{"compound": "silicon", "system": "Nᵢ–Cᵢ pair, charge -1, atom: N with 3 Si at 1.71 to 1.78 Å, part of the defect", "method": "PBEsol ΔSCF on r2SCAN geometries", "remark": "such values missed their lab check; one k-point can split like atoms by about 0.3 eV", "core-level N 1s binding-energy shift (relative to N on Si's site at charge -1) [eV]": -0.61}
{"compound": "monoclinic zirconium dioxide", "space_group": "P2₁/c, #14", "system": "In_Zr defect, q = -1, defect density 1×10²⁰ cm⁻³, without phonon-carrier scattering, orientational average", "method": "r2SCAN + T-matrix and Boltzmann transport", "remark": "this method missed its lab check on dopants that give free carriers; the defect's scattering is probably a little low; the host's anharmonic force constants fit less well than usual", "lattice thermal conductivity at 300 K (with only the defect's force-constant change) [W/(m K)]": 10.3}
{"compound": "α-LiBi", "system": "Fuchs–Sondheimer p = 0, no grain-boundary scattering, averaged over orientations", "method": "PBEsol + a Boltzmann size-effect model", "remark": "not checked against measurements; its bulk resistivity comes from a calculation that missed its lab check", "thin-film resistivity at 295 K (5 nm thick) [μΩ cm]": 22.3, "thin-film resistivity at 295 K (10 nm thick) [μΩ cm]": 16.4, "thin-film resistivity at 295 K (20 nm thick) [μΩ cm]": 13.5, "thin-film resistivity at 295 K (50 nm thick) [μΩ cm]": 11.8}
{"compound": "aqueous cleavage of the Si-O bond of SiF2-O in the ring SiF2O(SiH2O)2 (a cluster model of strained SiO2) by water (helped by H3PO4)", "system": "associative pathway, 3 additional explicit waters, etchant concentration 1 mol/L", "method": "ωB97M-V/C-PCM//B3LYP-D4", "remark": "this method missed its lab check", "Gibbs energy barrier at 25 °C (largest rise from the reactants or any minimum reached first) [kJ/mol]": 52.3, "log10 of the Eyring rate per bond in s⁻¹ (25 °C, 1 mol/L of etchant)": 3.6}
{"compound": "amorphous indium zinc oxide with an atomic In:Zn ratio of 5:1", "system": "In atom (neighbours O at 2.03, 2.09, 2.11, 2.26 and 2.28 Å; nearest metal In at 2.99 Å; 2.39 Å from the defect) at interstitial H (charge +1; as a hydroxyl; nearest metals In at 2.4 Å, Zn at 2.5 Å, In at 2.6 Å, Zn at 2.9 Å and In at 3.2 Å)", "method": "HSE06 on r2SCAN geometries", "remark": "such values missed their lab check, which had only other elements; a learned potential made the glass", "quadrupole coupling C_Q of ¹¹⁵In [MHz]": 333, "field-gradient asymmetry η": 0.28}
{"compound": "elementary step Al(C₂H₅)₃Cl* + TiCl₃* → Al(C₂H₅)₂Cl* + Ti(C₂H₅)Cl₃* on Al-terminated Al₃Ti(110)", "method": "harmonic transition-state theory on RPBE//rev-vdW-DF2", "log10 of the forward rate constant in s⁻¹ (200 °C, per site at unit coverages)": 3.3, "log10 of the forward rate constant in s⁻¹ (300 °C, per site at unit coverages)": 4.7, "log10 of the forward rate constant in s⁻¹ (400 °C, per site at unit coverages)": 5.8, "log10 of the backward rate constant in s⁻¹ (300 °C, per site at unit coverages)": 4.0}
{"compound": "the gas-phase dissociative electron attachment e⁻ + MnBr3 → MnBr2 + Br⁻", "method": "CCSD(T)//ωB97X-D3(BJ)", "remark": "not checked against measurements", "thermochemical threshold energy at 0 K [eV]": -2.29}
{"compound": "(110)-oriented rock-salt MgO/BeO superlattice", "system": "7/1 cation-layer stacking, stress-free", "method": "r2SCAN+rVV10", "remark": "not checked against measurements", "energy relative to 0.875 rock-salt MgO + 0.125 wurtzite BeO [meV per formula unit]": 129.1}